First-principles data

With HISS, we obtain for ZnCdSb₂Te₄Cl₂ in C2/m (remark: doubtful: the cell and its end members may not have kept one structure) a mixing energy relative to CdSbTe₂Cl and ZnSbTe₂Cl in the C2/m structure of 15.76 meV atom⁻¹.